Simulation summary

| crystal | symmetry | system | method | remark | substitution energy [eV] |
|---|---|---|---|---|---|
| rhombohedral Ba₄LaRu₃O₁₂ | R3̄m | Fe atom occupying a Ru lattice site (FeRu) (site 1 of 2), 1 in 6 | r²SCAN+rVV10 | not the ground state; doubtful: it includes the strain energy of another functional's geometry | -1.02 |
| K2BaPtO4 | I-4m2 | Bi substituting for Pt, 1 in 4 | PBEsol | doubtful: two programs disagree under PBEsol | -0.06 |
| hexagonal Ti₄GaGeN₂ | P6̄m2 | Pb atom occupying a Ga lattice site (PbGa), 1 in 4 | MACE-MPA-0 (machine-learned potential) | - | 1.20 |
| tetragonal BaMg₂AuAg | I4mm | K atom occupying a Ba lattice site (KBa), 1 in 5 | r²SCAN+SOC | doubtful: it includes the strain energy of another functional's geometry | 1.22 |
| Mg3Pt12Ge | P4/mmm | Mn substituting for Mg (site 1 of 2), 1 in 6 | PBEsol | - | 0.96 |
| monoclinic TiMo₂Al₈ | Cm | W atom occupying a Mo lattice site (WMo) (next to 12 Al), 1 in 10 | SevenNet-l3i5 (machine-learned potential) | doubtful: it relaxed to a cell whose proportions differ from the given one's by over 8% | 0.52 |
| hexagonal yttrium indate | P6₃cm | Cu atom occupying an In lattice site (CuIn), 1 in 6 | HSE06 | - | 3.66 |
| L12 MnNi3 | Pm-3m | Ti substituting for Ni, 1 in 24 | r²SCAN | doubtful | -0.40 |
| rhombohedral Y₂CBr₂ | R3̄m | Si atom occupying a C lattice site (SiC), 1 in 7 | HSE06+D3(BJ) | - | 0.55 |
| rhombohedral CsBeBr₃ | R3m | Se atom occupying a Br lattice site (SeBr), 1 in 27 | PBEsol | - | 2.66 |
| rock salt scandium monosulphide | Fm3̄m | Hf atom occupying a Sc lattice site (HfSc), 1 in 16 | PBEsol | - | 1.40 |
| tetragonal Be₂SnSiAs₄ | I4̄ | Ga atom occupying a Be lattice site (GaBe) (site 2 of 2), 1 in 10 | PBEsol | - | 0.70 |
| laitakarite (Bi₄Se₃) | - | Ge atom occupying a Bi lattice site (GeBi) (6-fold site), 1 in 16 | r²SCAN-L | doubtful: it includes the strain energy of another functional's geometry | 0.47 |
| orthorhombic Y₂Pt₄Ga₃Si | C222 | In atom occupying a Ga lattice site (InGa) (4-fold site), 1 in 9 | r²SCAN+SOC | doubtful: it includes the strain energy of another functional's geometry | 1.01 |
| orthorhombic W₃Mo₃Al₂ | Pmm2 | vanadium atom occupying a W lattice site (site 1 of 2), 1 in 12 | PBEsol | - | -0.39 |
| tetragonal Mg₂Au₉Zn | P4/mmm | Ga atom occupying an Au lattice site (GaAu) (site 1 of 4), 1 in 18 | PBEsol | doubtful | -0.06 |